{"formula": "Sr3Pb5O8", "sg": "I4mm, no. 107", "xc": "PBEsol", "onset of the high-absorption region (α ≥ 10/μm) [eV]": 2.275, "reflectivity at 589 nm [%]": 28.38, "refractive index at a wavelength of 589 nm": 3.277, "Im(ñ) at 589 nm": 0.097, "refractive index at a wavelength of 193 nm": 1.565, "Im(ñ) at 193 nm": 1.527}
{"formula": "Al6NP4As", "sg": "P3m1, no. 156", "case": "at a pressure of 6 GPa", "xc": "M06-SX", "onset of the high-absorption region (α ≥ 10/μm) [eV]": 4.269, "reflectivity at 589 nm [%]": 22.95, "refractive index at a wavelength of 589 nm": 2.839, "Im(ñ) at 589 nm": 0.024, "refractive index at a wavelength of 193 nm": 2.454, "Im(ñ) at 193 nm": 3.220}
{"formula": "YBiCu2Te4", "sg": "P2/m, no. 10", "xc": "HSE06", "onset of the high-absorption region (α ≥ 10/μm) [eV]": 2.281, "reflectivity at 589 nm [%]": 40.30, "refractive index at a wavelength of 589 nm": 4.472, "Im(ñ) at 589 nm": 0.147, "refractive index at a wavelength of 193 nm": 1.454, "Im(ñ) at 193 nm": 1.966}
{"formula": "SrMgO4", "sg": "C2, no. 5", "xc": "RS-DDH", "onset of the high-absorption region (α ≥ 10/μm) [eV]": 6.644, "reflectivity at 589 nm [%]": 6.470, "refractive index at a wavelength of 589 nm": 1.682, "Im(ñ) at 589 nm": 0.000, "refractive index at a wavelength of 193 nm": 2.043, "Im(ñ) at 193 nm": 0.004}
{"formula": "Sr2CdPBi", "sg": "Cmc21, no. 36", "case": "in the unit cell of Ca2CdPBi", "xc": "LC-ωPBE", "onset of the high-absorption region (α ≥ 10/μm) [eV]": 5.912, "reflectivity at 589 nm [%]": 18.52, "refractive index at a wavelength of 589 nm": 2.511, "Im(ñ) at 589 nm": 0.000, "refractive index at a wavelength of 193 nm": 3.804, "Im(ñ) at 193 nm": 0.359}
{"formula": "SnGe2SiSe8", "sg": "P-4, no. 81", "xc": "PBEsol", "onset of the high-absorption region (α ≥ 10/μm) [eV]": 1.982, "reflectivity at 589 nm [%]": 36.91, "refractive index at a wavelength of 589 nm": 3.898, "Im(ñ) at 589 nm": 0.850, "refractive index at a wavelength of 193 nm": 1.782, "Im(ñ) at 193 nm": 2.002}
{"formula": "Na3ScF6", "sg": "Fm-3m", "xc": "HSE06", "onset of the high-absorption region (α ≥ 10/μm) [eV]": 9.192, "reflectivity at 589 nm [%]": 2.013, "refractive index at a wavelength of 589 nm": 1.331, "Im(ñ) at 589 nm": 0.000, "refractive index at a wavelength of 193 nm": 1.412, "Im(ñ) at 193 nm": 0.000, "experimental value": "Na3ScF6 (β, P21/c): refractive index = 1.368 (at 589 nm, in the basal plane)"}
{"formula": "LiBi2NbO6", "sg": "R3, no. 146", "case": "R3 chemical order, 50% hetero-pairs", "xc": "HSE12s", "onset of the high-absorption region (α ≥ 10/μm) [eV]": 4.086, "reflectivity at 589 nm [%]": 19.39, "refractive index at a wavelength of 589 nm": 2.574, "Im(ñ) at 589 nm": 0.000, "refractive index at a wavelength of 193 nm": 2.514, "Im(ñ) at 193 nm": 1.882}
{"formula": "MgY2HfO6", "sg": "R3, no. 146", "xc": "HSE06", "onset of the high-absorption region (α ≥ 10/μm) [eV]": 6.770, "reflectivity at 589 nm [%]": 10.87, "refractive index at a wavelength of 589 nm": 1.984, "Im(ñ) at 589 nm": 0.000, "refractive index at a wavelength of 193 nm": 2.533, "Im(ñ) at 193 nm": 0.004}
{"formula": "SrCuSF", "sg": "P4/nmm, no. 129", "case": "uniaxial [001] strain of -3.6%", "xc": "MGGAC", "onset of the high-absorption region (α ≥ 10/μm) [eV]": 3.455, "reflectivity at 589 nm [%]": 16.09, "refractive index at a wavelength of 589 nm": 2.340, "Im(ñ) at 589 nm": 0.000, "refractive index at a wavelength of 193 nm": 1.966, "Im(ñ) at 193 nm": 0.815}
{"formula": "InGa3PSb3", "sg": "Amm2, no. 38", "case": "ε_biax = -1.5% in the (100) plane", "xc": "r²SCAN", "onset of the high-absorption region (α ≥ 10/μm) [eV]": 1.730, "reflectivity at 589 nm [%]": 41.16, "refractive index at a wavelength of 589 nm": 4.303, "refractive index at a wavelength of 193 nm": 0.938, "Im(ñ) at 193 nm": 2.461}
{"formula": "HgBe4S5", "sg": "I-4, no. 82", "xc": "PBEsol", "onset of the high-absorption region (α ≥ 10/μm) [eV]": 3.420, "reflectivity at 589 nm [%]": 22.04, "refractive index at a wavelength of 589 nm": 2.770, "Im(ñ) at 589 nm": 0.000, "refractive index at a wavelength of 193 nm": 3.087, "Im(ñ) at 193 nm": 2.145}
{"formula": "Mg2SeS", "sg": "Pmc21, no. 26", "xc": "evGW0@r²SCAN", "onset of the high-absorption region (α ≥ 10/μm) [eV]": 6.006, "reflectivity at 589 nm [%]": 10.85, "refractive index at a wavelength of 589 nm": 1.982, "Im(ñ) at 589 nm": 0.000, "refractive index at a wavelength of 193 nm": 2.980, "Im(ñ) at 193 nm": 0.303}
{"formula": "Al4CO4", "sg": "Cmc21, no. 36", "xc": "PBEsol", "onset of the high-absorption region (α ≥ 10/μm) [eV]": 5.062, "reflectivity at 589 nm [%]": 9.927, "refractive index at a wavelength of 589 nm": 1.920, "Im(ñ) at 589 nm": 0.000, "refractive index at a wavelength of 193 nm": 2.364, "Im(ñ) at 193 nm": 0.798, "experimental value": "Al4CO4 (orthorhombic): refractive index = 1.985 (at 589 nm, least principal value)"}
{"formula": "chalcopyrite AgGaS2", "sg": "I-42d, no. 122", "xc": "PBEsol", "onset of the high-absorption region (α ≥ 10/μm) [eV]": 2.448, "reflectivity at 589 nm [%]": 26.67, "refractive index at a wavelength of 589 nm": 3.108, "Im(ñ) at 589 nm": 0.276, "refractive index at a wavelength of 193 nm": 2.415, "Im(ñ) at 193 nm": 1.888, "experimental value": "refractive index = 2.4 (chalcopyrite, mid-infrared)"}
{"formula": "CsBrI6", "sg": "R-3m", "xc": "HLE16", "onset of the high-absorption region (α ≥ 10/μm) [eV]": 1.550, "reflectivity at 589 nm [%]": 29.92, "refractive index at a wavelength of 589 nm": 3.293, "refractive index at a wavelength of 193 nm": 1.531, "Im(ñ) at 193 nm": 0.000}
{"formula": "Mo3WO12", "sg": "Cm, no. 8", "xc": "LC-ωPBE", "onset of the high-absorption region (α ≥ 10/μm) [eV]": 9.292, "reflectivity at 589 nm [%]": 10.05, "refractive index at a wavelength of 589 nm": 1.929, "Im(ñ) at 589 nm": 0.000, "refractive index at a wavelength of 193 nm": 2.124, "Im(ñ) at 193 nm": 0.000}
{"formula": "PbZrO3", "sg": "R-3c, no. 167", "case": "+3% [1-100]/[0001] shear strain", "xc": "PBEsol", "onset of the high-absorption region (α ≥ 10/μm) [eV]": 3.364, "reflectivity at 589 nm [%]": 22.88, "refractive index at a wavelength of 589 nm": 2.833, "Im(ñ) at 589 nm": 0.000, "refractive index at a wavelength of 193 nm": 2.413, "Im(ñ) at 193 nm": 2.300, "experimental value": "unstrained PbZrO3 (Pbam): refractive index = 2.16 (at 589 nm, least principal value)"}
{"formula": "MgHF", "sg": "Pmn21, no. 31", "xc": "B1WC", "onset of the high-absorption region (α ≥ 10/μm) [eV]": 6.745, "reflectivity at 589 nm [%]": 4.814, "refractive index at a wavelength of 589 nm": 1.562, "Im(ñ) at 589 nm": 0.000, "refractive index at a wavelength of 193 nm": 1.989, "Im(ñ) at 193 nm": 0.011}
{"formula": "HgBe7S5Se3", "sg": "P3m1, no. 156", "xc": "PBEsol", "onset of the high-absorption region (α ≥ 10/μm) [eV]": 3.763, "reflectivity at 589 nm [%]": 21.59, "refractive index at a wavelength of 589 nm": 2.735, "Im(ñ) at 589 nm": 0.062, "refractive index at a wavelength of 193 nm": 3.277, "Im(ñ) at 193 nm": 2.567}
{"formula": "CaFeSb2O6", "sg": "R3, no. 146", "case": "in the unit cell of CaFeBi2O6", "xc": "CAM-B3LYP", "onset of the high-absorption region (α ≥ 10/μm) [eV]": 5.693, "reflectivity at 589 nm [%]": 10.43, "refractive index at a wavelength of 589 nm": 1.954, "Im(ñ) at 589 nm": 0.000, "refractive index at a wavelength of 193 nm": 2.342, "Im(ñ) at 193 nm": 0.333}
{"formula": "Pb2Cd3SnS6", "sg": "P3m1, no. 156", "xc": "r²SCAN", "onset of the high-absorption region (α ≥ 10/μm) [eV]": 1.632, "reflectivity at 589 nm [%]": 39.74, "refractive index at a wavelength of 589 nm": 4.134, "Im(ñ) at 589 nm": 1.041, "refractive index at a wavelength of 193 nm": 1.212, "Im(ñ) at 193 nm": 1.739}
{"formula": "Cu2SiSe3", "sg": "Cc, no. 9", "xc": "r²SCAN", "onset of the high-absorption region (α ≥ 10/μm) [eV]": 1.523, "reflectivity at 589 nm [%]": 30.93, "refractive index at a wavelength of 589 nm": 3.299, "Im(ñ) at 589 nm": 0.790, "refractive index at a wavelength of 193 nm": 2.447, "Im(ñ) at 193 nm": 1.783}
{"formula": "Ir4Sb4TeS3", "sg": "R3, no. 146", "xc": "r²SCAN", "onset of the high-absorption region (α ≥ 10/μm) [eV]": 1.942, "reflectivity at 589 nm [%]": 46.60, "refractive index at a wavelength of 589 nm": 5.179, "Im(ñ) at 589 nm": 0.784, "refractive index at a wavelength of 193 nm": 1.878, "Im(ñ) at 193 nm": 2.478}
{"formula": "Ag2HgSiSSe3", "sg": "Cm", "xc": "r²SCANh", "onset of the high-absorption region (α ≥ 10/μm) [eV]": 2.309, "reflectivity at 589 nm [%]": 25.93, "refractive index at a wavelength of 589 nm": 3.036, "Im(ñ) at 589 nm": 0.326, "refractive index at a wavelength of 193 nm": 2.124, "Im(ñ) at 193 nm": 1.450}
{"formula": "CaAg2S2", "sg": "P-3m1, no. 164", "case": "at a pressure of 20 GPa", "xc": "TASK", "onset of the high-absorption region (α ≥ 10/μm) [eV]": 4.003, "reflectivity at 589 nm [%]": 20.68, "refractive index at a wavelength of 589 nm": 2.668, "Im(ñ) at 589 nm": 0.003, "refractive index at a wavelength of 193 nm": 2.429, "Im(ñ) at 193 nm": 1.689}
{"formula": "YLuC3N6", "sg": "R3, no. 146", "xc": "r²SCAN", "onset of the high-absorption region (α ≥ 10/μm) [eV]": 4.100, "reflectivity at 589 nm [%]": 12.02, "refractive index at a wavelength of 589 nm": 2.061, "Im(ñ) at 589 nm": 0.000, "refractive index at a wavelength of 193 nm": 1.790, "Im(ñ) at 193 nm": 1.130}
{"formula": "BNH5F", "sg": "Cmc21, no. 36", "xc": "rev-vdW-DF2", "onset of the high-absorption region (α ≥ 10/μm) [eV]": 7.040, "reflectivity at 589 nm [%]": 4.561, "refractive index at a wavelength of 589 nm": 1.543, "Im(ñ) at 589 nm": 0.000, "refractive index at a wavelength of 193 nm": 1.790, "Im(ñ) at 193 nm": 0.111}
{"formula": "Sc2CdGeO5", "sg": "P3m1, no. 156", "case": "in the unit cell of Sc2ZnGeO5", "xc": "rev-vdW-DF2", "onset of the high-absorption region (α ≥ 10/μm) [eV]": 2.260, "reflectivity at 589 nm [%]": 27.19, "refractive index at a wavelength of 589 nm": 3.175, "Im(ñ) at 589 nm": 0.107, "refractive index at a wavelength of 193 nm": 2.315, "Im(ñ) at 193 nm": 1.813}
{"formula": "K3Ag3SbAs", "sg": "R3m, no. 160", "case": "at a pressure of 6 GPa", "xc": "LDA", "onset of the high-absorption region (α ≥ 10/μm) [eV]": 1.490, "reflectivity at 589 nm [%]": 48.87, "refractive index at a wavelength of 589 nm": 4.082, "Im(ñ) at 589 nm": 2.472, "refractive index at a wavelength of 193 nm": 1.233, "Im(ñ) at 193 nm": 1.228}
{"formula": "HfPtS3Te", "sg": "P3m1, no. 156", "case": "uniaxial [0001] strain of +1.5%", "xc": "TPSS", "onset of the high-absorption region (α ≥ 10/μm) [eV]": 1.322, "reflectivity at 589 nm [%]": 36.91, "refractive index at a wavelength of 589 nm": 3.501, "Im(ñ) at 589 nm": 1.391, "refractive index at a wavelength of 193 nm": 1.917, "Im(ñ) at 193 nm": 2.036}
{"formula": "SrCu3InS4", "sg": "Ama2, no. 40", "xc": "r²SCANh", "onset of the high-absorption region (α ≥ 10/μm) [eV]": 2.823, "reflectivity at 589 nm [%]": 23.68, "refractive index at a wavelength of 589 nm": 2.893, "Im(ñ) at 589 nm": 0.079, "refractive index at a wavelength of 193 nm": 2.474, "Im(ñ) at 193 nm": 1.607}